Simulation summary

Th2Ni3S2 (space group P2_1/c) was studied in DFT (r2SCAN), where its crystallographic density Dx equals 8.91 g/cm³, its energy above the lowest-energy combination of other phases equals 127 meV atom⁻¹, its E_coh equals 5.67 eV/atom and its electronic density of states at the Fermi level N(EF) equals 0.49 per eV per atom.
Within hybrid DFT (HSE06), Hg3Tc2O8 (space group P-1) is found to have a calculated minimum direct band gap of 2.16 eV.
Within DFT (PBE), Y8Ge3I8 (space group R-3m) is found to have a ΔEf of -1.2 eV/atom.
Sr4Ni3O9 (space group C2) was studied in DFT (r2SCAN), where its crystallographic density Dx equals 5.51 g/cm³, its energy above the lowest-energy combination of other phases equals 31 meV atom⁻¹ and its E_coh equals 5.01 eV/atom.